First-principles data

At the optB88-vdW level, the neutral V$_\text{Ti}$ defect (site 2 of 4) in WTi$_{8}$CrC$_{10}$ (C2/m, #12) (40 atoms per supercell, pure elements as reference) (remark: doubtful: it includes the strain energy of another functional's geometry) shows a ΔE$_{f}$ of 8.55 eV.